When an F atom (bonded to 2 Hf of the surface; F-surface Hf 2.06 to 2.16 Å) of reacted ClF3 (split into ClF (on O) and 2 × F (on Hf)) on HfO2(001) (monoclinic, clean surface) (adsorbate coverage of 0.95 per nm²) is calculated with PBEsol ΔSCF on r²SCAN+rVV10 geometries (remark: not checked against measurements; the surface is metastable, as it has a lower form; other products may be lower), the F 1s BE shift from the 3-atom average of F bonded to Cl in gas-phase ClF3 is -2.73 eV.
We ran HSE06 on r²SCAN geometries on an O vacancy holding one H (charge 0; as H on metal; the missing O was bonded to 3 Ga; nearest metals Ga at 1.7 Å, Ga at 2.5 Å, Ga at 2.7 Å, Ga at 3.2 Å and Ga at 3.7 Å) in amorphous Ga2O3 (remark: not checked against measurements; a learned potential made the glass; this form is never the stable one in HSE06) and found that its rms EPR linewidth ΔB_rms (whole pattern, In, Ga and H hyperfine structure) is 197.9 mT, its square root of the second central moment of the full EPR spectrum due to In, Ga and H hyperfine interactions without the nucleus contributing most is 4.3 mT and its spin participation ratio (as a fraction of a cell of about 180 atoms) is 0.015.
When the reaction S(O)2(OH)(OOH) + GeH(GeH3)3 → H2SO4 + GeH(GeH3)2(OGeH3) in aqueous solution (pure water as a continuum only, non-dissociated solutes at 1 mol/L) is calculated with DLPNO-CCSD(T)/CBS//B3LYP-D4 plus ωB97M-V/SMD solvation (remark: checked against only a few measurements), the ΔG of reaction (25 °C) is -360.7 kJ mol⁻¹.
We ran RPBE//rev-vdW-DF2 on the elementary step RuF5* → RuF4* + F* on C2H5-covered Ru(0001) with 4.9 preadsorbed C2H5 per nm² (supercell area of 1.02 nm²) (remark: the layer has a lower arrangement that the search missed; the search may have missed a lower arrangement of the layer; any barrier to entering the layer is left out; further bonds break past the saddle) and found that its energy of the activated complex relative to the reactant in the gas phase is -1.92 eV.